Simulation summary

r2SCAN gives a neutral N vacancy (V_N) (site 3 of 3) in HfN3Zr2 (No. 187) (48 atoms per supercell) a DOS within ~0.4 eV of EF of 0.271 states/eV per atom.